Computed values

We ran r2SCAN+rVV10 on cubic ScSb (100)/2H-AgAlO$_2$ (10$\bar{1}$0) (remark: this method failed a lab check: work of separation) and found that its ideal work of separation is 1.02 J/m^2.

We ran r2SCAN+rVV10 with HSE06 band edges on R-3m PtCoO2(01-12) on I41/amd YPO4(100) (remark: this method failed a lab check: a barrier's change between two metals on one substrate) and found that its electron injection barrier is 4.39 eV and its hole injection barrier is 3.48 eV.

When the Co (10$\bar{1}$0)–ML SnSe$_2$ interface is calculated with r2SCAN+rVV10 (remark: the sheet didn't stay whole), the W$_{ad}$ (unrelaxed) is 4.42 J/m^2, the monolayer–substrate separation is 1.52 Å, the work function Φ of the contact is 4.78 eV and the sheet-induced vacuum level shift is 0.701 eV.

When P63/mmc Re(10-10) on F-43m AgI(111)A, fit 3 is calculated with r2SCAN+rVV10 with HSE06 band edges (remark: this method failed a lab check: a barrier's change between two metals on one substrate), the electron injection barrier is 1.11 eV and the hole injection barrier is 1.17 eV.

We ran r2SCAN+rVV10 with HSE06 band edges on the cubic CaS (100)/tetragonal Sr$_3$Ti$_2$O$_7$ (001) interface and found that its valence band lineup (CaS measured from Sr$_3$Ti$_2$O$_7$) is 1.49 eV and its conduction band lineup (CaS measured from Sr$_3$Ti$_2$O$_7$) is 1.43 eV.

We ran r2SCAN+rVV10 on monolayer PtSe2 on PtTe and found that its W$_{ad}$ (unrelaxed) is 0.346 J/m^2, its monolayer–substrate separation is 3.28 Å, its work function Φ of the contact is 4.78 eV and its sheet-induced vacuum level shift is 0.226 eV.

When Fe (110) on CaCO$_3$ (10$\bar{1}$4) (calcite structure) is calculated with r2SCAN+rVV10 with HSE06 band edges, the electron injection barrier is 3.45 eV.

When hexagonal PtSn (10$\bar{1}$1)/α-W (110) is calculated with r2SCAN+rVV10, the ideal work of separation is 3.57 J/m^2, the closest atomic contact across the interface is 2.54 Å and the interfacial contact potential is -0.352 eV.

When Ge (111) with an IrO$_2$ overlayer is calculated with r²SCAN, the interfacial energy is -1.75 J/m^2.

We ran r2SCAN+rVV10 on tetragonal CoPt (101)/L12 VRh$_3$ (111) and found that its ideal work of separation is 4.82 J/m^2, its closest atomic contact across the interface is 2.62 Å and its interfacial contact potential is -0.0537 eV.

We ran r²SCAN on Co$_{21}$Ga$_2$B$_6$ [Fm$\bar{3}$m, no. 225] and found that its maximum atomic magnetic moment μ$_{max}$ is 2.09 μ_B, its saturation magnetization is 1.077 T, its spin polarization ratio at the Fermi energy (absolute value) is 59 % and its min(E$_{non}$-FM) − E$_{FM}$ is 26 meV per magnetic atom.

We ran r2SCAN+rVV10 with HSE06 band edges on the cubic ZnAl$_2$O$_4$ (111)/orthorhombic Ta$_3$N$_5$ (110) interface and found that its valence band lineup (ZnAl$_2$O$_4$ measured from Ta$_3$N$_5$) is -1.42 eV and its conduction band lineup (ZnAl$_2$O$_4$ measured from Ta$_3$N$_5$) is 2.38 eV.

We ran r2SCAN+rVV10 with HSE06 band edges on the cubic CaS (100)/cubic Si (110) interface, coincidence cell 2 and found that its valence band lineup (CaS measured from Si) is -2.19 eV and its conduction band lineup (CaS measured from Si) is 0.0876 eV.

We ran r2SCAN+rVV10 with HSE06 band edges on a bilayer with WSTe on top of WS$_2$ and found that its conduction band lineup (WSTe measured from WS$_2$) is 0.777 eV.

When the cubic BN (110)/tetragonal InGaAs$_2$ (100) [zincblende (110)] interface is calculated with r2SCAN+rVV10 with HSE06 band edges, the valence band lineup (BN measured from InGaAs$_2$) is -3.07 eV and the conduction band lineup (BN measured from InGaAs$_2$) is 2.16 eV.

When a bilayer with W$_{0.5}$Mo$_{0.5}$Te$_2$ on top of MoSeTe is calculated with r2SCAN+rVV10, the interfacial binding energy (E$_b$) is 17.2 meV Å⁻², the interlayer distance d is 3.92 Å and the interface dipole energy is 0.0300 eV.